Within r2SCAN+rVV10, the band of the symmetric In-C stretch of CH3 bonded to In (one mode per cell) at the reacting site after the step InMe3 → InMe2* + Me* on clean Ru(0001) (1.0 nm² cell) (remark: such values missed their lab check in r2SCAN+rVV10; the product may have lower forms) is found to have a harmonic frequency ω of 457 cm⁻¹ and a harmonic frequency with H replaced by D of 420 cm⁻¹.
Within rev-vdW-DF2, the band of the O-H stretch of hydrogen-bonded OH bonded to Si (one mode per cell) at the reacting site after the step O-HfCl3* + iPrOH → O-HfCl2(OiPr)* + HCl (earlier: HfCl4 binds at O-H and loses Cl as HCl) on α-cristobalite SiO2(101) with 4.9 single silanols per nm² (1.6 nm² cell) (remark: such values missed their lab check in r2SCAN+rVV10; the product may have lower forms) is found to have a harmonic frequency ω of 3419 cm⁻¹.
The band of the bend of OH bonded to three La (the higher in wavenumber of 2 such; one mode per cell) at the reacting site before the step O-H* + SiMe3(NMe2) → O-SiMe3* + HNMe2 on hydroxylated (0001) surface of hexagonal La2O3 with 10.0 OH groups per square nanometer (1.2 nm² cell) was studied in r2SCAN+rVV10 (remark: such values missed their lab check in r2SCAN+rVV10; one of several forms of this termination), where its harmonic frequency ω equals 517 cm⁻¹.
Cu on Zn's site next to interstitial Li in wurtzite ZnO in P63mc (charge +1, C1 symmetry, local vibrational mode: the highest of 2, mainly a stretch of O-Li) was studied in r²SCAN (remark: its lab check passed, but had no case like this; may lie within the host's longitudinal optical band), where its harmonic frequency ω equals 612 cm⁻¹, its harmonic frequency with ⁶Li replacing ⁷Li at the defect's Li site equals 634 cm⁻¹ and its harmonic frequency ω with an O atom 1.88 Å away from the defect's Li labeled as ¹⁸O instead of ¹⁶O equals 602 cm⁻¹.
The scandium–carbon complex (Sc(Hf)–C(O)) in monoclinic HfO2 (charge +1, at a 3-fold site of O, C1 symmetry, local vibrational mode: the only one, mainly a stretch of O-C) was studied in HSE06 at r2SCAN's lattice (remark: its lab check passed, but had no case like this; the ground state's spin is unsure), where its harmonic frequency ω equals 1319 cm⁻¹.
Within rev-vdW-DF2, the band of the bend of CH bonded to two C and two Mo (the 7th highest in wavenumber of 7 such; 3 modes per cell) at the reacting site before the step C5H5* + H* → CpH (earlier: CpH dissociates at a bond to H) on clean Mo(110) (1.1 nm² cell) (remark: such values missed their lab check in r2SCAN+rVV10) is found to have a harmonic band position averaged over modes with intensities as weights of 749 cm⁻¹.
The band of the antisymmetric Zn-O stretch of O bonded to Hf and two Zn (one mode per cell) at the reacting site before the step O-HfCl3* + H2O → O-HfCl2(OH)* + HCl (earlier: HfCl4 binds at O-H and loses Cl as HCl) on a-InGaZnO4 surface at a coverage of 6.9 OH/nm² (1.2 nm² cell) was studied in GGA-PBEsol (remark: such values missed their lab check in r2SCAN+rVV10; one small patch, and a learned potential made the glass; other bonds also changed, which the equation doesn't show), where its harmonic frequency ω equals 464 cm⁻¹.
The band of the Mo-N stretch of N bonded to C and Mo (mixed with the C-N stretch of N bonded to C and Mo; bend of NH bonded to Mo and Si; one mode per cell) at the reacting site after the step N-H* + Mo(NtBu)2(NMe2)2 → N-Mo(NtBu)2(NMe2)* + HNMe2 on β-Si3N4(0001) with 6.0 NH2/nm² and 6.0 NH/nm² (1.5 nm² cell) was studied in r2SCAN+rVV10 (remark: such values missed their lab check in r2SCAN+rVV10; the product may have lower forms), where its harmonic frequency ω equals 1105 cm⁻¹.
The carbon–magnesium complex (C(i)–Mg(Si)) in 4H-SiC (4H polytype, charge +1, Cs symmetry, local vibrational mode: the 5th highest of 8, mostly of atoms other than the defect's C and Mg, in a phonon gap) was studied in r²SCAN (remark: its lab check passed, but had no case like this), where its harmonic frequency ω equals 699 cm⁻¹ and its harmonic LVM frequency (defect carbon as ¹³C instead of ¹²C) equals 698 cm⁻¹.
Within r²SCAN, the vacancy–carbon complex (V(Si)–C(Si)) in zinc-blende Si0.5Ge0.5 (an ordered alloy, charge -1, Cs symmetry, local vibrational mode: the 2nd highest of 3) (remark: the ground state's spin is unsure; a nearby empty level may soften the modes too much; the cell may be too small) is found to have a harmonic frequency ω of 520 cm⁻¹, a harmonic wavenumber for a supercell of 64 lattice sites with single-k-point sampling of 502 cm⁻¹ and a harmonic LVM frequency (defect carbon as ¹³C instead of ¹²C) of 501 cm⁻¹.
Within r²SCAN, the hydrogen–magnesium complex (H(i)–Mg(In)) in InP (charge 0, C3v symmetry, local vibrational mode: the 2nd highest of 8, shared by the defect's H and Mg, 2-fold degenerate) (remark: the cell may be too small) is found to have a harmonic frequency ω of 420 cm⁻¹, a harmonic wavenumber for a supercell of 64 lattice sites with single-k-point sampling of 440 cm⁻¹, a harmonic frequency with the defect's H replaced by D of 409 cm⁻¹ and a harmonic vibrational wavenumber after ²⁴Mg → ²⁶Mg substitution of the defect Mg atom of 415 cm⁻¹.
Within r²SCAN, B on Ga's site next to Li on Ga's site in wurtzite GaN in P63mc (charge -2, C1 symmetry, local vibrational mode: the 6th highest of 8 found about its light atoms, in a phonon gap) (remark: its lab check passed, but had no case like this; further local modes may be missing) is found to have a harmonic frequency ω of 475 cm⁻¹ and a harmonic wavenumber ν̃ after ¹¹B → ¹⁰B isotope substitution of the defect boron atom of 478 cm⁻¹.